First-principles data

formula & symmetry & case & theory & remark & result \\
\hline
FeGaO₃ & #155 & +1.2% biaxial strain in the (11-20) plane & CHGNet 0.3.0 (machine-learned potential) & not the ground state & strain energy per atom 1.858 meV/atom; average in-plane normal stress (+ tensile, − compressive) 2.437 GPa \\
ordered SnSe₀.₅Te₀.₅ & #123 & +2.25% biaxial strain in the (100) plane & r2SCAN & - & strain energy per atom 7.998 meV/atom; average in-plane normal stress (+ tensile, − compressive) 1.844 GPa \\
ordered Hf₀.₄Zr₀.₆Se₂ & #12 & -0.75% uniaxial strain along [010] & PET-OMAD-S (machine-learned potential) & - & strain energy per atom 0.545 meV/atom; uniaxial tensile stress (negative in compression) -1.059 GPa \\
La₂Mn₂O₃Se₂ & #139 & -3% uniaxial strain along [100], other dimensions held & MACE-MPA-0 (machine-learned potential) & - & strain energy per atom 9.634 meV/atom; uniaxial tensile stress (negative in compression) -5.793 GPa \\
ordered Hf₀.₇₅Zr₀.₂₅Se₂ & #38 & -1% biaxial strain in the (001) plane & PBEsol & - & strain energy per atom 3.048 meV/atom; average in-plane normal stress (+ tensile, − compressive) -2.112 GPa \\
ordered Ga₀.₂₅Al₀.₇₅N & #215 & +1% biaxial strain in the (001) plane & WC & - & strain energy per atom 1.660 meV/atom; average in-plane normal stress (+ tensile, − compressive) 2.561 GPa \\
Gd₂N₃Ti & #71 & +2% biaxial strain in the (100) plane & SevenNet-0 (machine-learned potential) & - & strain energy per atom 10.18 meV/atom; average in-plane normal stress (+ tensile, − compressive) 5.925 GPa \\
ordered Sc₀.₇₅Al₀.₂₅N & #65 & +1.6% biaxial strain in the (001) plane & PBEsol & - & strain energy per atom 7.583 meV/atom; average in-plane normal stress (+ tensile, − compressive) 7.358 GPa \\
xenotime O₄PY & - & +2.25% shear strain between [100] and [001] & PBEsol & - & strain energy per atom 1.384 meV/atom; shear stress component 1.649 GPa \\
InAlN2 & R3m & -1.6% uniaxial strain along [0001] & PET-OMAD-S (machine-learned potential) & - & strain energy per atom 3.094 meV/atom; uniaxial tensile stress (negative in compression) -4.737 GPa \\
HgZnS2 & P63mc & +6.75% shear strain between [1-100] and [0001] & PET-MAD-S 1.6 (machine-learned potential) & - & strain energy per atom 5.816 meV/atom; shear stress component 1.212 GPa \\
rutile SnO2 & P42/mnm & +3% biaxial strain in the (001) plane, other dimensions held & PET-MAD-S 1.6 (machine-learned potential) & - & strain energy per atom 25.43 meV/atom; average in-plane normal stress (+ tensile, − compressive) 10.28 GPa \\
W2Mo2S7Se & P3m1 & +1% biaxial strain in the (0001) plane & SevenNet-l3i5+D3(BJ) (machine-learned potential) & - & strain energy per atom 2.879 meV/atom; average in-plane normal stress (+ tensile, − compressive) 2.557 GPa \\
BiSbSe3 & - & sheet, +1% biaxial strain in its plane & PBEsol & - & strain energy per atom 1.361 meV/atom; mean normal membrane stress (tension positive) 0.865 N/m \\
Al2PSb & P-4m2 & -2.4% uniaxial strain along [100] & PBE+D3 & - & strain energy per atom 4.577 meV/atom; uniaxial tensile stress (negative in compression) -2.470 GPa \\
In3GaO6 & R32 & +0.75% biaxial strain in the (10-10) plane & PET-OMat-S (machine-learned potential) & - & strain energy per atom 1.064 meV/atom; average in-plane normal stress (+ tensile, − compressive) 1.798 GPa \\